Calculated properties

[r2SCAN+rVV10] AcBbA BcCaB → AcBbA CaAbC sliding pathway of bilayer α-In2Se3 with its four-coordinate sides face to face, 0.5 GPa out-of-plane compression, bottom-to-top site notation, anions capitalized (remark: not checked against measurements; a layer's own planes slip at some shifts, so it may keep its form only by symmetry; a change to the β form may be easier than sliding): sliding barrier = 25.90 meV per unit cell, sliding barrier per area = 1.844 meV/Å²
[optB86b-vdW] a bilayer of α-In2Se3-type In2S3 (fourfold side down) on α-In2Se3-type In2S3 (fourfold side up) sliding from AcBbA BcCaB to AcBbA CaAbC stacking, sites lettered from the bottom, anions in capitals (remark: not checked against measurements; a layer's own planes slip at some shifts, so it may keep its form only by symmetry; sensitive to the choice of valence shells; a change to the β form may be easier than sliding): sliding barrier = 20.49 meV per unit cell, sliding barrier per area = 1.570 meV/Å²